{"formula": "ScSI", "sg": "Pmmn", "xc": "r2SCAN+rVV10", "aa component of the lattice thermal conductivity tensor at 300 K (BTE with r2SCAN force constants) [W/m·K]": 6.72, "κL along b at 300 K (r2SCAN, phonon BTE) [W/m·K]": 5.11, "lattice thermal conductivity along [001] at 300 K obtained by solving the BTE with r2SCAN force constants [W/m·K]": 0.70, "phonon MFP at 50% of cumulative κL at 300 K from the Boltzmann transport equation with r2SCAN [nm]": 16.6, "κL (avg., isotopically pure, 300 K, r2SCAN-BTE) [W/m·K]": 4.19, "Γ_4ph/Γ_total of heat-carrying phonons at 300 K (r2SCAN, BTE) [%]": 13.8}
{"formula": "MgN6", "sg": "No. 70", "case": "(001) surface", "xc": "r²SCAN", "ionization potential [eV]": 6.77}
{"formula": "zincblende CdTe", "case": "temperature: 300", "xc": "HSE", "κL,c (300 K, BTE, HSE06) [W/m·K]": 6.84, "measured": "thermal conductivity 5.85 W/(m K) (sphalerite, 300 K)"}
{"formula": "Sn4Sr", "sg": "No. 63", "case": "(010) surface", "xc": "r²SCAN", "work function Φ [eV]": 4.14}
{"formula": "BiSc2Se", "sg": "No. 194", "xc": "vdW-DF-cx", "formation energy from the elements [eV/atom]": -1.23}
{"formula": "Pt8Mn", "sg": "No. 139", "case": "(411) surface", "xc": "r²SCAN", "surface energy σ [J/m^2]": 1.90}
{"formula": "Mg2Si2AsP3", "sg": "No. 5", "xc": "AMSET without the carriers' screening of phonons (r2SCAN's bands fitted to HSE06's, with spin-orbit coupling)", "hole mobility at 900 K (AMSET) [cm²/Vs]": 11, "Seebeck coefficient calculated with AMSET at 900 K and a hole concentration of 10¹⁹ cm⁻³ [uV/K]": 494, "hole mobility μh at 900 K along the second-highest-mobility axis (AMSET) [cm²/Vs]": 11, "inverse hole lifetime due to polar phonons in the impurity-free crystal at 900 K [per ps]": 130.2, "POP share of the total hole scattering rate at 900 K (pure crystal) [%]": 83, "best-to-worst-axis S²σ ratio at 900 K from AMSET, at the hole concentration that maximises the best-axis S²σ": 1.2}
{"formula": "CdCN2", "sg": "No. 166", "case": "(11-20) surface", "xc": "r²SCAN", "surface energy σ [J/m^2]": 0.57}
{"formula": "Ga2SiO5", "sg": "No. 58", "xc": "HSE", "theoretical Eg^dir [eV]": 5.41, "theoretical band gap in the presence of spin-orbit coupling [eV]": 5.41, "calculated density [g/cm³]": 4.40, "E_compound − E_competing phases [meV/atom]": 17}
{"formula": "Ga2Mg4Ca", "sg": "No. 136", "xc": "isotropic Eliashberg theory in r2SCAN", "Tc (isotropic Migdal–Eliashberg) [K]": 1.4}
{"formula": "Al3CaLiN4", "sg": "No. 88", "xc": "r²SCAN", "largest eigenvalue of κ_lat (r2SCAN, phonon BTE, T = 300 K) [W/m·K]": 4.94}
{"formula": "Nb2LuB4", "sg": "No. 71", "xc": "r²SCAN", "elastic shear modulus [GPa]": 203, "Young's modulus of elasticity [GPa]": 473}
{"formula": "ZnYAsO", "sg": "No. 129", "xc": "HSE", "magnetization M [μB/atom]": 0.00}
{"formula": "scheelite-type BaWO4", "sg": "I41/a", "xc": "HSE", "phonon thermal conductivity κph at 300 K in the best heat-conducting direction, calculated with HSE06 [W/m·K]": 2.21}
{"formula": "LiTi2S4", "sg": "C2/m", "xc": "r2SCAN+rVV10", "bulk modulus [GPa]": 54}
{"formula": "1T-LiTiS2", "sg": "P-3m1", "xc": "r2SCAN+rVV10", "spin polarization of the current (negative for minority spin) [%]": 33, "rms electron velocity at the Fermi level [10⁵ m/s]": 3.44, "minimum plasma frequency over all directions [eV]": 1.26, "resistivity scaling figure of merit ρ0 × λ [10⁻¹⁶ Ω m²]": 27.6, "resistivity × electron MFP, best axis [10⁻¹⁶ Ω m²]": 20.2, "resistivity × electron MFP, worst axis [10⁻¹⁶ Ω m²]": 100.7}